DFT results

At the PBE+D3 level, zinc-blende gallium antimonide shows a cell volume per atom of 29.3 A^3/atom.
At the PET-OMat-S (machine-learned potential) level, Hf5MoC4 [P-3m1] (at 8 GPa) shows a cell volume per atom of 14.1 A^3/atom.
According to DFT-r2SCAN, CsInI4 [Cmmm] has a reciprocal of the direction-averaged inverse hole effective mass of 2.352 m_0.
At the PET-OMat-S (machine-learned potential) level, CsTaS3 [P6_3mc] (-1% biaxial strain in the (0001) plane) shows a cell volume per atom of 29.5 A^3/atom.